[r2SCAN meta-GGA] amorphous InGaZnO4, O atom (bonded to 1 In, 1 Ga and 2 Zn; 3.84 Å from the defect) at an O vacancy (charge 0; the missing O was bonded to 2 Ga and 1 Zn; nearest metals In at 2.1 Å, Zn at 2.1 Å, Ga at 2.2 Å, Ga at 2.9 Å and In at 3.2 Å) (remark: such values missed their lab check; a learned potential made the glass): quadrupole coupling C_Q of ¹⁷O = 1.48 MHz, field-gradient asymmetry η = 0.59